MgMo2O7 in P21/c by an optimally tuned hybrid (PBE-based, with a spin-orbit correction) -> theoretical band gap indirectness (E_dir − Eg) from the optimally tuned hybrid 0.00 eV
Sc6MoO12 in R-3 by an optimally tuned hybrid (PBE-based, with a spin-orbit correction) -> theoretical band gap indirectness (E_dir − Eg) from the optimally tuned hybrid 0.10 eV
SbAs3Se6 in P-1 by an optimally tuned hybrid (PBE-based, with a spin-orbit correction) -> theoretical band gap indirectness (E_dir − Eg) from the optimally tuned hybrid 0.23 eV
ZrCu2Se3 in C2/m by an optimally tuned hybrid (PBE-based, with a spin-orbit correction) -> theoretical band gap indirectness (E_dir − Eg) from the optimally tuned hybrid 0.30 eV
TiO(SO4) in P212121 by an optimally tuned hybrid (PBE-based) -> theoretical band gap indirectness (E_dir − Eg) from the optimally tuned hybrid 0.02 eV, SR exact-exchange weight from optimal tuning 20.4 %, spread of the Wannier function used for tuning 1.15 Å²
ilmenite-type MgSnO3 in R-3 by an optimally tuned hybrid (PBE-based, with a spin-orbit correction) -> theoretical band gap indirectness (E_dir − Eg) from the optimally tuned hybrid 0.22 eV
HfSe2S in P21/m by an optimally tuned hybrid (PBE-based, with a spin-orbit correction) -> theoretical band gap indirectness (E_dir − Eg) from the optimally tuned hybrid 0.22 eV
NaSbSe2 in R-3m by an optimally tuned hybrid (PBE-based, with a spin-orbit correction) -> theoretical band gap indirectness (E_dir − Eg) from the optimally tuned hybrid 0.20 eV
BaHf(BO3)2 in R-3c by an optimally tuned hybrid (PBE-based, with a spin-orbit correction) -> theoretical band gap indirectness (E_dir − Eg) from the optimally tuned hybrid 0.00 eV
K2Ta4O11 in R-3c by an optimally tuned hybrid (PBE-based, with a spin-orbit correction) -> theoretical band gap indirectness (E_dir − Eg) from the optimally tuned hybrid 0.23 eV
SnZnCs2Te4 in I-42m by an optimally tuned hybrid (PBE-based, with a spin-orbit correction) -> theoretical band gap indirectness (E_dir − Eg) from the optimally tuned hybrid 0.72 eV
Ga5Sc3O12 in Ia-3d by an optimally tuned hybrid (PBE-based, with a spin-orbit correction) -> theoretical band gap indirectness (E_dir − Eg) from the optimally tuned hybrid 0.00 eV
GaZn2AgS4 in I-42m by an optimally tuned hybrid (PBE-based, with a spin-orbit correction) -> theoretical band gap indirectness (E_dir − Eg) from the optimally tuned hybrid 0.00 eV
VBO4 in I-4 by an optimally tuned hybrid (PBE-based) -> theoretical band gap indirectness (E_dir − Eg) from the optimally tuned hybrid 0.00 eV, SR exact-exchange weight from optimal tuning 23.6 %, spread of the Wannier function used for tuning 1.95 Å²
BiCuW2O8 in P-1 by an optimally tuned hybrid (PBE-based, with a spin-orbit correction) -> theoretical band gap indirectness (E_dir − Eg) from the optimally tuned hybrid 0.00 eV
PaSbO5 in Pmma by an optimally tuned hybrid (PBE-based, with a spin-orbit correction) -> theoretical band gap indirectness (E_dir − Eg) from the optimally tuned hybrid 0.50 eV